crystal & symmetry & system & functional & remark & formation enthalpy [eV] \\
\hline
NaLiNb2O6 & R3 & neutral missing lithium atom (V_Li), pure-element reservoirs, 40-atom supercell & MACE-MPA-0 (machine-learned potential) & - & 4.14 \\
Al4AsSb2P & Pm & neutral P vacancy, 32-atom cell, from the pure elements & PET-OMAD-S (machine-learned potential) & - & 3.42 \\
GeSb4Te4 & P-3m1 & neutral Te vacancy (6-fold site), 36-atom cell, from the pure elements & PET-OMat-S (machine-learned potential) & - & 1.74 \\
silver hydrogen difluoride (AgHF2) & R-3m & neutral missing silver atom (V_Ag), pure-element reservoirs, 52-atom supercell & PBEsol & doubtful: it includes the strain energy of another functional's geometry & 0.48 \\
Nb3MoS4Se4 & Pm & neutral missing selenium atom (V_Se) (site 2 of 4), pure-element reservoirs, 24-atom supercell & PET-OMat-S (machine-learned potential) & doubtful: it includes the strain energy of another functional's geometry & 2.81 \\
GaBP2 & R3m & neutral missing boron atom (V_B), pure-element reservoirs, 28-atom supercell & r2SCAN & - & 1.64 \\
ScPb2NbO6 & Amm2 & neutral O vacancy (next to 1 Nb), 30-atom cell, from the pure elements & PBEsol & doubtful: it includes the strain energy of another functional's geometry & 5.09 \\
In2Ga3P2As3 & Cm & neutral missing gallium atom (V_Ga) (next to 2 As and 2 P), pure-element reservoirs, 30-atom supercell & PBEsol & doubtful & 3.50 \\
SiGe & R3m & neutral missing germanium atom (V_Ge) (next to 1 Ge and 3 Si), in-plane biaxial strain of +0.5%, (0001) orientation (pseudocubic {111}), 32-atom simulation cell, Si-rich growth conditions & MACE-MPA-0 (machine-learned potential) & - & 2.42 \\
InAlPAs & P3m1 & neutral missing phosphorus atom (V_P), pure-element reservoirs, 36-atom supercell & PBE & doubtful: it includes the strain energy of another functional's geometry & 2.91 \\
lanthanum hexaboride (LaB6) & Pm-3m & neutral native boron interstitial (B_i), 28-atom cell, B-rich growth conditions & r2SCAN & - & 4.36 \\
Au5Cd8 & I-43m & neutral Cd vacancy (11-fold site), 26-atom cell, Cd-rich & r2SCAN+D3(BJ) & doubtful & 0.43 \\
NbSiC2 & P3m1 & neutral Nb vacancy (site 1 of 3), 48-atom cell, from the pure elements & LDA & doubtful: it includes the strain energy of another functional's geometry & 4.75 \\
Ba3HfZr2O9 & P2/m & neutral hafnium-on-zirconium antisite (Hf_Zr), pure-element reservoirs, 30-atom supercell & PBE & doubtful: it includes the strain energy of another functional's geometry & -0.13 \\
TaNbAl6 & C2/m & neutral niobium-on-aluminum antisite (Nb_Al) (next to 8 Al, 3 Nb and 1 Ta), pure-element reservoirs, 24-atom supercell & PET-OMat-S (machine-learned potential) & - & 1.36 \\
HfNbS4 & P-3m1 & neutral S vacancy (next to 3 Hf), 24-atom cell, from the pure elements & LDA & doubtful: it includes the strain energy of another functional's geometry & 4.53 \\
LiFeTiO4 & C2 & neutral native oxygen interstitial (O_i), pure-element reservoirs, 28-atom supercell & PBE & - & 2.05 \\
SnGeO4 & Pmn21 & neutral tin-on-germanium antisite (Sn_Ge), pure-element reservoirs, 24-atom supercell & PBE+D3 & doubtful: it includes the strain energy of another functional's geometry & 0.68 \\
Mg2TiGeO6 & R3 & neutral Mg-on-Ti antisite, 40-atom cell, from the pure elements & PBE & - & 6.35 \\
GeSi7 & R3m & neutral missing silicon atom (V_Si) (site 4 of 7), 32-atom cell, Ge-rich growth conditions & MACE-MPA-0 (machine-learned potential) & - & 2.62 \\
MgAu2Al & P63/mmc & neutral Au-on-Al antisite, 32-atom cell, from the pure elements & PET-OMAD-S (machine-learned potential) & - & 0.89 \\
InAlO3 & C2/m & neutral Al-on-In antisite, 30-atom cell, from the pure elements & r2SCAN+D3(BJ) & doubtful: it includes the strain energy of another functional's geometry & -2.60 \\
dicopper antimonide (Cu2Sb) & P4/nmm & neutral missing copper atom (V_Cu) (9-fold site), 24-atom cell, Sb-rich growth conditions & PBE & - & 0.11 \\
In2BAs3 & P3m1 & neutral native indium interstitial (In_i), biaxially strained by +3% in the (0001) plane (ordered-cell indices), supercell of 24 atoms, chemical potentials of the pure elements & PBE+D3(BJ) & doubtful: it includes the strain energy of another functional's geometry & 0.68 \\